DFT results

With r²SCAN, we obtain for interstitial C near the interface of SiO2 on the polar faces of 4H-SiC (0.6 Å into the amorphous SiO2 from interface 2, the C face, (000-1), of 4H-SiC against SiO2, bonded to 1 C + 2 O at charge +2, bonded to 1 C + 1 H + 1 O + 1 Si at charge -2) (remark: one site in one model; one charge is only metastable; includes a wider rearrangement of the stack; the defect moves or rebonds away from this site; the same calculation in HSE06 missed its lab check) a transition level above valence band of 4H-SiC (-1/-2) of 3.29 eV.